Calculated properties

Formula & Space group & System & Functional & Remark & Result \\
\hline
Au-Ag compound Au3Ag & Pmm2 & under 1.5 GPa pressure & hybrid DFT (HSE06) & - & D(E) averaged from about 0.2 eV below to about 0.2 eV above E_F 0.264 states/eV per atom; average electron speed at the Fermi level 13.30 10⁵ m/s \\
niobium molybdenum nitride (NbMoN) & P4/nmm & biaxially strained by -1% in the (001) plane & vdW-DF3-opt2 & - & D(E) averaged from about 0.2 eV below to about 0.2 eV above E_F 0.292 states/eV per atom; E_strain 5.402 meV/atom; average in-plane normal stress (+ tensile, − compressive) -6.873 GPa \\
Sr-Rh-Zn-Al compound SrRhZnAl2 & I4mm & - & SCAN & - & D(E) averaged from about 0.2 eV below to about 0.2 eV above E_F 0.508 states/eV per atom \\
Nb2W2CN3 & Pm & - & hybrid DFT (HSE06) & - & D(E) averaged from about 0.2 eV below to about 0.2 eV above E_F 0.191 states/eV per atom \\
HfIr2Ga & I4/mmm & -2.4% biaxial strain in the (001) plane & TM & - & D(E) averaged from about 0.2 eV below to about 0.2 eV above E_F 0.297 states/eV per atom; average electron speed at the Fermi level 7.783 10⁵ m/s \\
Zr2Nb2CN3 & Cmmm & - & DFT (PBEsol) & - & D(E) averaged from about 0.2 eV below to about 0.2 eV above E_F 0.366 states/eV per atom; isotropic shear modulus μ (Hill approximation) 167.7 GPa; isotropic Young's modulus in the Voigt–Reuss–Hill (VRH) scheme 419.4 GPa; Voigt-Reuss-Hill Poisson ratio ν_VRH 0.251; speed of sound (longitudinal, polycrystalline) 8.080 km s⁻¹; speed of sound (shear waves, polycrystal) 4.661 km s⁻¹ \\
In5As2Sb3 & R3m & - & AM05 & - & D(E) averaged from about 0.2 eV below to about 0.2 eV above E_F 0.047 states/eV per atom \\
Mo2Cr3Fe & R-3m & - & OFR2 & - & D(E) averaged from about 0.2 eV below to about 0.2 eV above E_F 1.407 states/eV per atom \\
barium rhodium boride (BaRh3B2) & P6/mmm & - & r2SCAN+SOC & - & D(E) averaged from about 0.2 eV below to about 0.2 eV above E_F 0.295 states/eV per atom \\
ZrRuCu2 & P4/mmm & - & AM05 & - & D(E) averaged from about 0.2 eV below to about 0.2 eV above E_F 0.221 states/eV per atom; average electron speed at the Fermi level 4.167 10⁵ m/s \\
Ti-Nb-Rh-Al compound Ti2NbRhAl4 & Pmmm & - & hybrid DFT (HSE06) & - & D(E) averaged from about 0.2 eV below to about 0.2 eV above E_F 0.457 states/eV per atom \\
Mo-Ir compound MoIr5 & Cmmm & - & r2SCAN+SOC & - & D(E) averaged from about 0.2 eV below to about 0.2 eV above E_F 0.687 states/eV per atom \\
Cr-Ni compound CrNi5 & P-62m & - & DFT (PBEsol) & - & D(E) averaged from about 0.2 eV below to about 0.2 eV above E_F 1.495 states/eV per atom; spin polarization near E_F 0.18 %; isotropic shear modulus μ (Hill approximation) 88.97 GPa; isotropic Young's modulus in the Voigt–Reuss–Hill (VRH) scheme 238.1 GPa; C11 395.0 GPa; C12 194.0 GPa \\
ordered Ru2Ge0.5Si0.5 & P4/mmm & keeping the Pt4GeSi lattice & hybrid DFT (HSE06) & - & D(E) averaged from about 0.2 eV below to about 0.2 eV above E_F 1.020 states/eV per atom \\
Y-Ni-Zn-Al compound Y3NiZn2Al3 & P-62m & - & DFT (r2SCAN) & - & D(E) averaged from about 0.2 eV below to about 0.2 eV above E_F 0.597 states/eV per atom \\
MnPt5 & Cmmm & - & MS-B86bl & - & D(E) averaged from about 0.2 eV below to about 0.2 eV above E_F 0.926 states/eV per atom; spin polarization near E_F 15.81 %; maximum spin magnetic moment on a single atom 3.999 Bohr magnetons \\
strontium gold silicide (SrAu2Si2) & I4/mmm & keeping the SrCu2Si2 lattice & WC & - & D(E) averaged from about 0.2 eV below to about 0.2 eV above E_F 0.257 states/eV per atom \\
Ti-Cu-Al compound TiCuAl2 & I-4m2 & - & GAM & - & D(E) averaged from about 0.2 eV below to about 0.2 eV above E_F 0.757 states/eV per atom; average electron speed at the Fermi level 3.696 10⁵ m/s; Drude plasma energy ħω_p averaged over directions 4.571 eV; basal-plane Drude plasma energy ħω_p 4.254 eV; c-axis unscreened plasma energy 5.146 eV; ρ_0λ averaged over transport directions 9.986 10⁻¹⁶ Ω m² \\
Hf2CSn MAX phase & P6_3/mmc & sheared by +4.5% between the [1-100] and [0001] axes & DFT (r2SCAN) & - & D(E) averaged from about 0.2 eV below to about 0.2 eV above E_F 0.359 states/eV per atom; E_strain 11.59 meV/atom; shearing stress (τ) 4.611 GPa \\
Hf-Zr-Rh compound Hf2ZrRh & P4/mmm & uniaxially strained by -0.8% along [110] & hybrid DFT (HSE06) & - & D(E) averaged from about 0.2 eV below to about 0.2 eV above E_F 0.690 states/eV per atom; average electron speed at the Fermi level 4.212 10⁵ m/s; E_strain 0.649 meV/atom; uniaxial stress (tension positive) -1.270 GPa \\
Ca2SiAl & Cmcm & - & DFT (PBEsol) & - & D(E) averaged from about 0.2 eV below to about 0.2 eV above E_F 0.526 states/eV per atom; isotropic shear modulus μ (Hill approximation) 34.49 GPa; isotropic Young's modulus in the Voigt–Reuss–Hill (VRH) scheme 84.69 GPa; Voigt-Reuss-Hill Poisson ratio ν_VRH 0.228; speed of sound (longitudinal, polycrystalline) 6.282 km s⁻¹; speed of sound (shear waves, polycrystal) 3.730 km s⁻¹ \\
Zr2Cu2Si2AsP & P4mm & - & LAK & - & D(E) averaged from about 0.2 eV below to about 0.2 eV above E_F 0.159 states/eV per atom \\
tantalum zirconium carbide (TaZrC2) & Pmmn & - & AM05 & - & D(E) averaged from about 0.2 eV below to about 0.2 eV above E_F 0.279 states/eV per atom \\
Sn2SSeTe2 & P3m1 & biaxially strained by +2% in the (0001) plane & DFT (LDA) & - & D(E) averaged from about 0.2 eV below to about 0.2 eV above E_F 0.315 states/eV per atom \\
Cr-Rh compound CrRh4 & I4/mmm & - & LAK & - & D(E) averaged from about 0.2 eV below to about 0.2 eV above E_F 1.209 states/eV per atom \\
Ag-La-Y compound AgLa2Y & I-4m2 & keeping the MgLa2Y lattice & DFT (PBEsol) & doubtful: the average over energy may be far from the value at the Fermi level itself, and can even change the other way & D(E) averaged from about 0.2 eV below to about 0.2 eV above E_F 1.653 states/eV per atom \\
yttrium nickel silicide (Y2Ni2Si) & Immm & keeping the Sc2Ni2Si lattice & rev-vdW-DF2 & - & D(E) averaged from about 0.2 eV below to about 0.2 eV above E_F 0.622 states/eV per atom \\
hafnium niobium nitride (HfNb2N) & P4/nmm & biaxially strained by +2% in the (001) plane & DFT (PBEsol) & doubtful: the average over energy may be far from the value at the Fermi level itself, and can even change the other way & D(E) averaged from about 0.2 eV below to about 0.2 eV above E_F 0.690 states/eV per atom \\
Mg-Zr compound Mg3Zr & P4/mmm & - & DFT (PBEsol) & - & D(E) averaged from about 0.2 eV below to about 0.2 eV above E_F 0.613 states/eV per atom; average electron speed at the Fermi level 4.818 10⁵ m/s; Drude plasma energy ħω_p averaged over directions 4.460 eV; basal-plane Drude plasma energy ħω_p 5.072 eV; ρ_0λ averaged over transport directions 13.88 10⁻¹⁶ Ω m²; ρλ perpendicular to the c-axis 10.90 10⁻¹⁶ Ω m² \\
Pb-Sn compound Pb5Sn3 & R3m & - & r2SCAN+rVV10 & - & D(E) averaged from about 0.2 eV below to about 0.2 eV above E_F 0.176 states/eV per atom \\
Al5N2As2Sb & R3m & - & DFT (PBEsol) & - & D(E) averaged from about 0.2 eV below to about 0.2 eV above E_F 0.261 states/eV per atom \\
HfGeAs & P4/nmm & - & hybrid DFT (HSE06) & - & D(E) averaged from about 0.2 eV below to about 0.2 eV above E_F 0.279 states/eV per atom \\